{"formula": "Zr2MoC2", "sg": "P4/mbm", "xc": "DFT-r2SCAN", "ρ_calc [g/cc]": 7.761, "average nearest-neighbor distance [Å]": 2.323, "lattice parameter a [Å]": 6.223, "length of lattice vector c [Å]": 3.342, "average C-site bond length (9 nearest neighbors) [Å]": 2.490}
{"formula": "Ni2Co2PtAl5", "sg": "C2/m", "xc": "DFT-PBEsol", "ρ_calc [g/cc]": 7.750, "average nearest-neighbor distance [Å]": 2.461, "lattice parameter a [Å]": 12.43, "lattice parameter b [Å]": 4.050, "length of lattice vector c [Å]": 5.032, "lattice angle β of the conventional cell [degrees]": 107.0}
{"formula": "Sn4Cd3PbSe2Te6", "sg": "Pm", "xc": "DFT-PBEsol", "ρ_calc [g/cc]": 7.055, "average nearest-neighbor distance [Å]": 3.002, "lattice parameter a [Å]": 7.509, "lattice parameter b [Å]": 4.342, "length of lattice vector c [Å]": 14.25, "lattice angle β of the conventional cell [degrees]": 100.1}
{"formula": "LuAgTeSe", "sg": "P2/m", "xc": "DFT-r2SCAN", "ρ_calc [g/cc]": 7.807, "average nearest-neighbor distance [Å]": 2.822, "lattice parameter a [Å]": 6.926, "lattice parameter b [Å]": 4.197, "length of lattice vector c [Å]": 7.171, "lattice angle β of the conventional cell [degrees]": 92.78}
{"formula": "Cr2ZnN", "sg": "P63/mmc", "xc": "DFT-r2SCAN", "ρ_calc [g/cc]": 7.189, "average nearest-neighbor distance [Å]": 2.115, "lattice parameter a [Å]": 2.742, "length of lattice vector c [Å]": 13.01, "average Cr-site bond length (3 nearest neighbors) [Å]": 1.932}
{"formula": "CrPt4Pd3", "sg": "I4/mmm", "xc": "DFT-PBEsol", "ρ_calc [g/cc]": 16.52, "average nearest-neighbor distance [Å]": 2.701, "lattice parameter a [Å]": 3.867, "length of lattice vector c [Å]": 15.48, "average Cr-site bond length (12 nearest neighbors) [Å]": 2.705}
{"formula": "β-Co", "case": "uniaxial strain ε = -1% along [001]", "xc": "DFT-PBEsol", "ρ_calc [g/cc]": 9.391, "average nearest-neighbor distance [Å]": 2.446, "minimum first-shell distance around Co [Å]": 2.446, "longest Co bond length in the first coordination shell [Å]": 2.463, "average Poisson strain [%]": 0.381, "experiment": "unstrained Co (α, fcc, Fm-3m): density = 8.7 g/cm³ (high-temperature phase)"}
{"formula": "ordered Sr0.5Ca0.5O", "sg": "P-3m1", "case": "ordered, space group P-3m1, 12% unlike pairs", "xc": "DFT-HSE06", "ρ_calc [g/cc]": 4.335, "average nearest-neighbor distance [Å]": 2.481, "lattice parameter a [Å]": 3.427, "length of lattice vector c [Å]": 24.05}